First-principles data

formula; space group; system; functional; remark; result
HfTaS2Se2; P-3m1; -; rev-vdW-DF2; -; D(E) averaged from about 0.4 eV below to about 0.4 eV above EF 0.340 states/eV per atom
Pd5AuIn4; P4/mmm; v_Au^{×}, 40-atom cell; PBEsol; -; D(E) averaged from about 0.4 eV below to about 0.4 eV above EF 0.343 states/eV per atom
WPd7; I4/mmm; -; r²SCAN; -; D(E) averaged from about 0.4 eV below to about 0.4 eV above EF 0.758 states/eV per atom
CrIr5; Cmmm; -; r²SCAN; -; "D(E) averaged from about 0.4 eV below to about 0.4 eV above EF 0.782 states/eV per atom; near-EF spin polarization 20.37 %; max. atomic spin moment ms 2.214 μ_B"
ZrMn6GaSn5; P-6m2; v_Sn^{×} (site 1 of 4), 39-atom cell; PBEsol; -; "D(E) averaged from about 0.4 eV below to about 0.4 eV above EF 0.729 states/eV per atom; near-EF spin polarization -5.15 %; max. atomic spin moment ms 2.436 μ_B"
NbTi5Si6; Immm; -; HSEsol; -; D(E) averaged from about 0.4 eV below to about 0.4 eV above EF 0.419 states/eV per atom
Bi2Te3-type indium sesquitelluride; -; Ge_Te (6-fold site), 1 in 21; rVV10; -; D(E) averaged from about 0.4 eV below to about 0.4 eV above EF 0.502 states/eV per atom
Ba3Mg3Au6ZnCd2; C2; -; SG4; -; D(E) averaged from about 0.4 eV below to about 0.4 eV above EF 0.481 states/eV per atom
MgV2O4; I41/amd; -; r²SCAN; doubtful: the run may have ended in a false, metastable or unconverged electronic or spin state; D(E) averaged from about 0.4 eV below to about 0.4 eV above EF 0.448 states/eV per atom
Mg6VCrO8; P4/mmm; neutral O vacancy (next to 2 Cr and 4 Mg), 32-atom cell; HSE06; -; "D(E) averaged from about 0.4 eV below to about 0.4 eV above EF 0.007 states/eV per atom; total spin magnetic moment of the cell 2 μ_B; max. atomic spin moment ms 3.326 μ_B"
Sr2Au3Al4Sb; P-4m2; -; HSE06; -; D(E) averaged from about 0.4 eV below to about 0.4 eV above EF 0.365 states/eV per atom
Mg5AgSn4; P4/mmm; -; r2SCAN+SOC; doubtful; D(E) averaged from about 0.4 eV below to about 0.4 eV above EF 0.404 states/eV per atom
SrAu4ZnIn; I-4m2; -; r2SCAN+D4; -; D(E) averaged from about 0.4 eV below to about 0.4 eV above EF 0.310 states/eV per atom
Hf3Te2; I4/mmm; -; r²SCAN; -; D(E) averaged from about 0.4 eV below to about 0.4 eV above EF 0.519 states/eV per atom
Ti2Pt2Pd; P4/mbm; neutral Pd vacancy, 30-atom cell; LDA; -; D(E) averaged from about 0.4 eV below to about 0.4 eV above EF 0.816 states/eV per atom
Ti2IrCo2PtAl2; P-4m2; Fe_Co (site 2 of 2), 12.5% Fe; PBEsol; -; "D(E) averaged from about 0.4 eV below to about 0.4 eV above EF 0.588 states/eV per atom; near-EF spin polarization 19.07 %; total spin magnetic moment of the cell 8.553 μ_B; max. atomic spin moment ms 1.254 μ_B"
SnGe4Si9; R3m; v_Si^{×} (site 8 of 9), 42-atom cell; r2SCAN+rVV10; -; D(E) averaged from about 0.4 eV below to about 0.4 eV above EF 0.121 states/eV per atom
ordered Sn0.1Ge0.9; Imm2; O_i^{×}, 30-atom cell; PBEsol; doubtful: it relaxed to a cell whose proportions differ from the given one's by over 8%; D(E) averaged from about 0.4 eV below to about 0.4 eV above EF 0.044 states/eV per atom
Ru9Zn7Sb8; Fm-3m; -; HISS; -; D(E) averaged from about 0.4 eV below to about 0.4 eV above EF 0.300 states/eV per atom
Nb5Pd2; I4/mmm; H_i^{×}, 35-atom cell; HSE06; -; D(E) averaged from about 0.4 eV below to about 0.4 eV above EF 0.672 states/eV per atom
Y5NiPb3; P63/mcm; v_Pb^{×}, 36-atom cell; r2SCAN+rVV10; -; D(E) averaged from about 0.4 eV below to about 0.4 eV above EF 0.707 states/eV per atom
Zr2AuAg; P4mm; -; r²SCAN; -; D(E) averaged from about 0.4 eV below to about 0.4 eV above EF 0.507 states/eV per atom
TiMnCu4Ga2; P4/mmm; -; BEEF-vdW; -; "D(E) averaged from about 0.4 eV below to about 0.4 eV above EF 0.382 states/eV per atom; near-EF spin polarization 5.40 %; max. atomic spin moment ms 3.537 μ_B"
Ti12ZnSn3; Im-3m; -; r²SCAN; -; "D(E) averaged from about 0.4 eV below to about 0.4 eV above EF 1.274 states/eV per atom; mixing energy relative to Ti3Sn and Ti3Zn in the Pm-3m structure 3.697 meV per atom"